orthorhombic Na2AgP (space group #63), neutral native Ag interstitial, 32-atom cell, from the pure elements; r2SCAN; ΔEf 1.66 eV
tetragonal LaNiFeAl2 (space group #129); PBEsol; volume 17.2 Å³/atom
monoclinic BaSrCuSi2O7 (space group #4); HSE06; volume 14.6 Å³/atom
monoclinic YTl2BiS4 (space group #10), Bi-site Sn, 1 in 4; WC (remark: doubtful: it includes the strain energy of another functional's geometry); substitutional energy 0.25 eV
monoclinic Hf5MnSb2 (space group #15); PBEsol; DOS within ~0.4 eV of EF 0.877 states/eV per atom; spin polarization near the Fermi level 7.59 %; maximum site-projected spin moment 0.979 μ_B
triclinic La3SbO3 (space group #2), Sb-site Ge, 1 in 4; r2SCAN; lattice parameter along the a axis 4.038 Å; cell parameter along the b axis 7.294 Å; cell parameter along the c axis 11.18 Å; ⟨dNN⟩ (dopant site, 21-fold coordination) 3.794 Å; relative change in mean atomic volume -0.438 %
cubic Mg6Bi2N (space group #225), neutral missing Mg atom, 36-atom cell; r2SCAN; DOS within ~0.4 eV of EF 0.180 states/eV per atom
monoclinic Zr8C3N2(110) (space group #12), 5.6 Å film; HISS; DOS within ~0.2 eV of EF 0.649 states/eV per atom